formula & case & theory & remark & shortest bond from adsorbate Co to surface Si [Å] & shortest bond from adsorbate Co to surface Co [Å] & shortest bond from adsorbate Cl to surface Si [Å] & Co-Cl bond length within the adsorbate [Å] \\
\hline
CoCl(ads) on CoSi$_{2}$(111) (Si-term., 5.4 CH$_{3}$/nm² preadsorbed) & in-plane cell area 1.12 nm² & rev-vdW-DF2 & the surface itself rearranges & 2.20 & 2.50 & 2.28 & 2.36 \\